When Pt3Fe2Co (space group Pmm2) is calculated with WC, the net magnetization is 1.43 Bohr magnetons per atom.

When La4H11F (space group Cm) is calculated with PBEsol, the heat of formation is -0.90 eV per atom.

We ran HSE06 on Na2UF8 (space group I4/mmm) and found that its average volume per atom is 15.0 Å³/atom.

When Ag4TeO5 (space group I4) is calculated with PBEsol, the average volume per atom is 13.4 Å³/atom.

We ran r²SCAN on Ru2Co4Cu (space group R3m) (remark: doubtful: it includes the strain energy of another functional's geometry) and found that its heat of formation is 0.19 eV per atom.

We ran r2SCAN+rVV10 on Y3Ni4Pb4 (space group Immm) and found that its heat of formation is -0.37 eV per atom.

When famatinite-type Cu3SbSe4 (uniaxial strain ε = -1% along [001]) is calculated with AM05, the DOS within ~0.2 eV of EF is 0.389 states/eV per atom, the energy relative to the unstrained structure is 0.233 meV atom⁻¹ and the uniaxial normal stress (compression negative) is -0.316 GPa.

We ran SOGGA on iron(II) metasilicate (space group Pmma) and found that its DOS within ~0.2 eV of EF is 0.432 states/eV per atom, its spin polarization around the Fermi energy is -96.34 % and its highest spin moment of any atom is 3.578 μB.

When Rb2Ag2HfTe4 (space group C2/m) (biaxially strained by +2% in the (001) plane) is calculated with r²SCAN, the theoretical band gap is 0.18 eV.

We ran r²SCAN on UFe4C4 (space group I4/m) (remark: doubtful; without LO-TO splitting) and found that its highest phonon wavenumber at q = 0 (without LO–TO splitting) is 654 cm-1.

We ran PBEsol on Ru3RhCo6 (space group P3m1) (uniaxial strain ε = +1.5% along [1-100]) and found that its lattice parameter along the a axis is 2.618 Å, its lattice parameter c is 20.05 Å, its ρ_calc is 10.71 g/cm^3, its average nearest-neighbor distance is 2.470 Å, its distance from rhodium to the closest atom in its first coordination shell is 2.565 Å and its distance from rhodium to the furthest atom in its first coordination sphere is 2.659 Å.

When TaSn (space group F-43m) is calculated with RPA@r2SCAN, the heat of formation is 1.61 eV per atom.

When Ni3AuIn2 (space group P6/mmm) (-2.4% biaxial strain in the (0001) plane) is calculated with r²SCAN, the average volume per atom is 16.1 Å³/atom.

We ran PBEsol on PbSn2CdTe4 (space group Pmm2) (in the unit cell of PbSn2ZnTe4) and found that its DOS within ~0.2 eV of EF is 0.124 states/eV per atom.

We ran PBEsol on Ru3Ga2B2 (space group Cmmm) and found that its DOS within ~0.2 eV of EF is 0.446 states/eV per atom.

We ran MACE-MPA-0 (machine-learned potential) on Mn2Pd5Cu (space group I4/mmm) and found that its incompressibility is 141 GPa.

When MgAuBi (space group P63/mmc) is calculated with PBEsol, the DOS within ~0.2 eV of EF is 0.442 states/eV per atom, the elastic modulus C11 is 53.41 GPa, the elastic modulus C12 is 143.8 GPa, the elastic modulus C13 is 37.36 GPa, the elastic modulus C33 is 135.9 GPa and the elastic modulus C44 is 2.09 GPa.

When K3TaSe3Te (space group Cmc21) is calculated with HSE12s, the theoretical direct band gap is 2.513 eV.

When C6H17SbN2O5 (space group P-1) (in the unit cell of C6H17AsN2O5) is calculated with r²SCAN, the theoretical band gap is 3.11 eV.

When TiNb2MoO6 (space group R3) (in the unit cell of TiV2MoO6) is calculated with MS-PBEl, the DOS within ~0.2 eV of EF is 0.222 states/eV per atom, the spin polarization around the Fermi energy is 80.76 % and the highest spin moment of any atom is 0.779 μB.

When CsCNS (space group Pbcm) is calculated with LDA, the theoretical band gap is 3.89 eV.

When Rb2Ag2ZrSe4 (space group C222) (at 1 GPa) is calculated with TASK, the median energy of optical transitions is 6.601 eV.

When Nb2WReSe8 (space group Pmm2) is calculated with HSE06, the DOS within ~0.4 eV of EF is 0.242 states/eV per atom, the spin polarization around the Fermi energy is -44.36 % and the highest spin moment of any atom is 0.559 μB.

When brookite titanium(IV) oxide (space group Pbca) ([001], [010] shear strain component = +3.38%) is calculated with r²SCAN, the energy relative to the unstrained structure is 3.762 meV atom⁻¹ and the τ is 3.290 GPa.